Calculated properties

Crystal  Symmetry  System  Method  Computed band gap [eV]
Ag2KPSe4  I-42m, no. 121  -  HSE  1.44
bismuth oxyselenide  I4/mmm, no. 139  [001]–[110] shear strain: +1.5%  HSE  1.14